Simulation summary

r²SCAN run on hexagonal GaTi₄N₂S (#187) finished: average atomic basin volume of gallium from Bader analysis = 21.9 Å³, average atomic basin volume of titanium from Bader analysis = 9.2 Å³, average atomic basin volume of nitrogen from Bader analysis = 11.7 Å³, average atomic basin volume of sulfur from Bader analysis = 18.0 Å³
r²SCAN run on monoclinic Ba₂Cu₄Zn₅ (#12) finished: average atomic basin volume of barium from Bader analysis = 27.3 Å³, average atomic basin volume of copper from Bader analysis = 17.5 Å³, average atomic basin volume of zinc from Bader analysis = 19.7 Å³
r²SCAN run on Mg8Ir2Pt (Immm) finished: average atomic basin volume of magnesium from Bader analysis = 6.4 Å³, average atomic basin volume of iridium from Bader analysis = 47.9 Å³, average atomic basin volume of platinum from Bader analysis = 46.5 Å³
r²SCAN run on tetragonal CoRh₂Ir (#119) finished: average atomic basin volume of cobalt from Bader analysis = 9.8 Å³, average atomic basin volume of rhodium from Bader analysis = 13.8 Å³, average atomic basin volume of iridium from Bader analysis = 15.9 Å³
r²SCAN run on Ga2P3O9F3 (P63/m) finished: average atomic basin volume of gallium from Bader analysis = 6.8 Å³, average atomic basin volume of phosphorus from Bader analysis = 2.7 Å³, average atomic basin volume of oxygen from Bader analysis = 15.4 Å³, average atomic basin volume of fluorine from Bader analysis = 15.5 Å³
r2SCAN+rVV10 run on rhombohedral Tl₂AgScCl₆ (#148) finished: average atomic basin volume of thallium from Bader analysis = 31.3 Å³, average atomic basin volume of silver from Bader analysis = 18.4 Å³, average atomic basin volume of scandium from Bader analysis = 9.5 Å³, average atomic basin volume of chlorine from Bader analysis = 28.5 Å³
r2SCAN+rVV10 run on Ra2CdAs2 (Cmc21) finished: average atomic basin volume of radium from Bader analysis = 34.2 Å³, average atomic basin volume of cadmium from Bader analysis = 24.5 Å³, average atomic basin volume of arsenic from Bader analysis = 40.2 Å³
r²SCAN run on orthorhombic Sc₂Mn₃Si₅ (#72) finished: average atomic basin volume of scandium from Bader analysis = 10.7 Å³, average atomic basin volume of manganese from Bader analysis = 13.0 Å³, average atomic basin volume of silicon from Bader analysis = 16.4 Å³
r2SCAN+rVV10 run on monoclinic Na₃IBr₆ (#14) finished: average atomic basin volume of sodium from Bader analysis = 10.5 Å³, average atomic basin volume of iodine from Bader analysis = 30.3 Å³, average atomic basin volume of bromine from Bader analysis = 40.2 Å³
r²SCAN run on Ti4IrPd (P4/mmm) finished: average atomic basin volume of titanium from Bader analysis = 12.4 Å³, average atomic basin volume of iridium from Bader analysis = 22.6 Å³, average atomic basin volume of palladium from Bader analysis = 21.3 Å³
r²SCAN run on CaCu3Sn4O12 (Im-3) finished: average atomic basin volume of calcium from Bader analysis = 11.7 Å³, average atomic basin volume of copper from Bader analysis = 10.2 Å³, average atomic basin volume of tin from Bader analysis = 9.6 Å³, average atomic basin volume of oxygen from Bader analysis = 12.0 Å³
r²SCAN run on cubic ScRuRhAl (#216) finished: average atomic basin volume of scandium from Bader analysis = 9.2 Å³, average atomic basin volume of ruthenium from Bader analysis = 21.6 Å³, average atomic basin volume of rhodium from Bader analysis = 21.2 Å³, average atomic basin volume of aluminum from Bader analysis = 7.0 Å³
r²SCAN run on tetragonal AcSF (#129) finished: average atomic basin volume of actinium from Bader analysis = 22.0 Å³, average atomic basin volume of sulfur from Bader analysis = 28.5 Å³, average atomic basin volume of fluorine from Bader analysis = 12.7 Å³
r²SCAN run on tetragonal CeCo₉Si₄ (#140) finished: average atomic basin volume of cerium from Bader analysis = 18.3 Å³, average atomic basin volume of cobalt from Bader analysis = 11.5 Å³, average atomic basin volume of silicon from Bader analysis = 12.3 Å³
r²SCAN run on tetragonal Y₂Cu₃AlGe₄ (#115) finished: average atomic basin volume of yttrium from Bader analysis = 15.9 Å³, average atomic basin volume of copper from Bader analysis = 14.9 Å³, average atomic basin volume of aluminum from Bader analysis = 8.3 Å³, average atomic basin volume of germanium from Bader analysis = 22.0 Å³
r²SCAN run on tetragonal Mg₃Au₄ (#139) finished: average atomic basin volume of magnesium from Bader analysis = 5.6 Å³, average atomic basin volume of gold from Bader analysis = 26.4 Å³